formula, symmetry, functional, remark, highest magnetic moment on any atom [μB], volume magnetization μ_0M [T], energy of the lowest non-ferromagnetic order relative to the ferromagnetic state [meV per magnetic atom]
Ba7La16Cu4MgPt4O40, P1, r2SCAN+U, the magnetic order is undecided, 0.63, 0.04, 0.0
UWO5, P222_1, DFT-r2SCAN, -, 1.29, 0.00, -31